Computed values

According to GW (G₀W₀@PBE), Cu2InGaO4 (P-3m1) has a calculated band gap of 1.43 eV.
According to GW (G₀W₀@PBE), Hf2GeO6 (P-3m1) has a calculated band gap of 3.40 eV.
At the HSE06@PBE level, Bi5SbSe4Te5 (Cm) (-1.2% biaxial strain in the (001) plane) shows a calculated band gap of 0.43 eV.
According to PBE, Ca3In2As4 (Pnnm) ((010) in-plane biaxial strain of +1.5%) has a calculated band gap of 0.16 eV.
At the HSE06@PBE level, Al2PSb (R3m) shows a calculated band gap of 0.97 eV.
According to optB88-vdW, ScNbSn4 (I422) (+1.5% biaxial strain in the (110) plane, other dimensions held) has a calculated band gap of 0.00 eV.
According to HSEsol, Ga3PAs2 (P3m1) (with the lattice vectors of In3PAs2) has a calculated band gap of 0.00 eV.
According to PBEsol, cesium sodium lanthanum chloride (I4/mmm) has a calculated band gap of 4.99 eV.
At the HSE03 level, MgCd2SSe2 (Imm2) ((001) in-plane biaxial strain of -2.4%) shows a calculated band gap of 1.90 eV.
According to r2SCAN, Al3PAs2 (I-4m2) has a calculated band gap of 1.80 eV.
At the PBEsol level, sodium peroxide (P-62m) shows a calculated band gap of 1.89 eV.
According to PBE, Sr2MnRePb4 (I-4m2) has a calculated band gap of 0.00 eV.
At the WC level, orthorhombic PtSi (Pnma) (+2% biaxial strain in the (001) plane) shows a calculated band gap of 0.00 eV. Experimentally, unstrained PtSi (B31, Pnma) has a band gap of 0 eV (a metal, no gap).
At the LDA level, antifluorite magnesium silicide shows a calculated band gap of 0.24 eV. When Mg2Si (Fm-3m) is measured, the band gap is 0.77 eV (antifluorite, 0 K).
According to PBE, iron sesquioxide (R-3c) ((0001) in-plane biaxial strain of -3%, no out-of-plane cell relaxation) has a calculated band gap of 0.00 eV. In experiments on Fe2O3 (hematite, R-3c), the band gap is 2.1 eV (n-type).
At the HSE06@PBE level, a sheet of gallium(II) selenide (+0.8% in-plane biaxial strain) shows a calculated band gap of 2.76 eV.